monoclinic CuSb2Xe2F16 (P21/c)
functional: r²SCAN+rVV10
V/N: 16.5 Å³/atom

Bi2ZnZrO6 (R3)
functional: r2SCAN
remark: elastically unstable
theoretical density: 8.06 g/cm^3

triclinic C18H6F18N2 (P-1)
functional: r²SCAN+rVV10
average atomic basin volume of carbon from Bader analysis: 7.0 Å³
average atomic basin volume of hydrogen from Bader analysis: 6.0 Å³
average atomic basin volume of nitrogen from Bader analysis: 15.3 Å³
average atomic basin volume of fluorine from Bader analysis: 14.2 Å³

orthorhombic AlTi2Hf (Cmcm)
functional: r2SCAN
shortest Ti–Ti distance: 2.77 Å
closest Ti–Al contact distance: 2.88 Å
closest Hf–Al contact distance: 2.92 Å

orthorhombic Ga4In2Ca (Cmcm)
functional: r2SCAN
interband ε2 at 3 eV: 17
interband ε2 at 5 eV: 4.9

rhombohedral Au3Pt2 (R-3m)
functional: r2SCAN
shortest Au–Au distance: 2.85 Å
shortest Pt–Pt distance: 2.85 Å

α-PbO2-type ZnF2
functional: r2SCAN
energy separation between the two highest valence bands: 0.00 eV

cubic BiAuBa2 (Fm-3m)
functional: r²SCAN+rVV10
E_form: -1.03 eV per atom

triclinic IrTi6N (P-1)
functional: r2SCAN
interband ε2 at 0.5 eV: 57
interband ε2 at 0.75 eV: 37
interband ε2 at 1 eV: 35
interband ε2 at 1.25 eV: 34
interband ε2 at 1.5 eV: 31
interband ε2 at 2 eV: 26

YTa2Ga2 (I4/mmm)
functional: r2SCAN
real part ε1 of the complex permittivity for 633 nm light: 2.5
ε″(633 nm): 12

monoclinic TaBaH7 (P21)
functional: r2SCAN
electron effective mass me* along the b direction: 0.72 m_0
effective mass of conduction electrons along a direction inclined 7° to the reciprocal lattice vector a*: 1.1 m_0
effective mass of electrons at an angle of 7° to the crystallographic c axis: 1.8 m_0

rhombohedral Al2ZnAu4Sr (R-3m)
functional: r2SCAN
interband ε2 at 0.5 eV: 60
interband ε2 at 0.75 eV: 64
interband ε2 at 1 eV: 41
interband ε2 at 1.25 eV: 30
interband ε2 at 1.5 eV: 21
interband ε2 at 2 eV: 17